cyclo[CCHCHCHCH](a) → cyclo[CCCHCHCH](a) + H(a) step on a NbSi2(10-12) slab with Si termination; harmonic transition-state theory on optB88-vdW//rev-vdW-DF2 (remark: the same calculation in rev-vdW-DF2 missed its lab check on barriers; the surface itself rearranges); log10 of the forward rate constant in s⁻¹ (200 °C) 3.8; log10 of the forward rate constant in s⁻¹ (300 °C) 5.4; log10 of the forward rate constant in s⁻¹ (400 °C) 6.6; log10 of the backward rate constant in s⁻¹ (300 °C, per site at unit coverages) 1.4
Hf0.5Zr0.5O2, polar orthorhombic phase (Pca21), (111) epitaxial film, biaxial strain of -1%, alloy modelled by one Hf16Zr16O64 SQS, spatially uniform switching by oxygen transit through the metal planes, via Pbcm; DFT-PBEsol (remark: not checked against measurements); switching barrier 147.7 meV per formula unit; spontaneous polarization (half the charge switched along c) 65.9 μC/cm²
hydroxylated (0001) surface of α-Al2O3 with a bridging OH coverage of 15.3 per nm², ordered monolayer of the aminosilane C16H21NSi (O-H* + R-SiMe2(NMe2) → O-SiMe2R* + HNMe2, R = biphenyl-4-yl), packing density 2.56 molecules/nm², 2 per supercell; optB88-vdW on rev-vdW-DF2 geometries (remark: this kind of calculation missed its lab check; such changes were mostly too negative); change in work function on coating (the step in the vacuum level, with no band bending) 0.36 eV
amorphous 5:1:6 indium-gallium-zinc oxide, Zn atom (bonded to 4 O; 2.56 Å from the defect) at interstitial H (charge +1; as a hydroxyl; nearest metals Zn at 2.6 Å, In at 2.7 Å, In at 2.7 Å, In at 2.9 Å and Zn at 2.9 Å); DFT-r2SCAN (remark: not checked against measurements; a learned potential made the glass; without the cell's charged background, about 0.2 eV higher per unit of positive charge; with the core hole its sign may differ); initial-state Zn 1s binding-energy shift (relative to its element's mean in the defect-free film) -0.09 eV; initial-state Zn 1s binding-energy shift (relative to the same atom without the defect) 0.20 eV
Mg2Rh [I4/mmm]; DFT-HSE06 (remark: not checked against measurements); ballistic conductance per area (across the (001) plane) 0.652 ×10¹⁵ S/m²; ballistic conductance per area (across the (100) plane) 0.561 ×10¹⁵ S/m²; ballistic conductance per area (across the (110) plane) 0.490 ×10¹⁵ S/m²; ballistic conductance per area (across the (101) plane) 0.551 ×10¹⁵ S/m²; ballistic conductance per area (across the (111) plane) 0.513 ×10¹⁵ S/m²; ballistic conductance per area (mean over all planes) 0.571 ×10¹⁵ S/m²
wurtzite AlN [P63mc], C on N's site; DFT-HSE06; distance from the C atom to its nearest neighbour, Al (charge +1) 1.97 Å; displacement of the C atom from the lattice site (charge +1) 0.08 Å; distance from the C atom to its nearest neighbour, Al (charge 0) 1.94 Å; displacement of the C atom from the lattice site (charge 0) 0.09 Å
dissociative electron attachment to gas-phase MoCl2(CO) producing MoCl2⁻ and CO; r²SCAN-D4//ωB97X-D3(BJ) (remark: not checked against measurements; a ground state's spin is unsure); thermochemical threshold energy at 0 K -1.03 eV
cobalt disilicide [Fm-3m, #225], vacancy-assisted Ag migration, Si sublattice, paired with V_Si, rich limits at the elemental references or the onset of spontaneous vacancy formation, other compounds not considered; RPBE on r²SCAN geometries (remark: the same calculation in r2SCAN missed its lab check; a structure wasn't relaxed in its final electronic state; an upper bound; diffusion in real samples may be far faster); activation energy of diffusion with equilibrium vacancies (Co-rich) 2.03 eV; activation energy of diffusion with equilibrium vacancies (Si-rich) 2.65 eV
the gas-phase dissociative ionization e⁻ + WCl5(SMe) → WCl5 + SMe⁺ + 2 e⁻; ωB97M-V//ωB97X-D3(BJ) (remark: not checked against measurements); thermochemical threshold energy at 0 K 10.33 eV
interstitial H in amorphous In-Ga oxide (In:Ga = 1:5), 180-atom sample no. 2; r²SCAN + transition-state theory (remark: a learned potential made the glass; the activation energy is too high, to judge by measurements); log10 of the defect's diffusivity in cm²/s (at 100 °C, Fermi level at the conduction band minimum, with trapping at charge -1) -19.5; log10 of the defect's diffusivity in cm²/s (at 200 °C, Fermi level at the conduction band minimum, with trapping at charge -1) -15.9; log10 of the defect's diffusivity in cm²/s (at 300 °C, Fermi level at the conduction band minimum, with trapping at charge -1) -13.5; log10 of the defect's diffusivity in cm²/s (at 400 °C, Fermi level at the conduction band minimum, with trapping at charge -1) -11.9
Sr (single atom) / free-standing pristine 1L 1H-MoS2, at its adsorption site; r²SCAN+rVV10; Bader charge of Sr 1.57 e; shortest Sr-S distance 2.78 Å; shortest Sr-Mo distance 3.54 Å
gaseous CrOF2, name: difluorooxochromium; ωB97M-V//ωB97X-D3(BJ); O 2p share of the extra electron's orbital in the relaxed anion 46 %; Cr 3d share of the extra electron's orbital in the relaxed anion 44 %; share of the extra electron's orbital in the relaxed anion that lies outside the free atoms' occupied shells 6 %; root-mean-square radius of the extra electron's orbital in the relaxed anion 1.3 Å